Calculated properties

formula, space group, system, functional, remark, valence band maximum below the vacuum level [eV]
InGa5Te4S2, Cm, "2D slab, 2 layers", HSE06+D3(BJ), doubtful, 5.68
Ge2SnF8, C2/m, "sheet, 1 layer", LDA, -, 7.33
CsVS3, -, "thin (100)-oriented layer, about 10 Å thick (on the ordered crystal's own axes), with O for the outermost S", PBEsol, -, 3.78
CaZnP(001) slab, C2/m, 18.8 Å film, r2SCAN, -, 2.98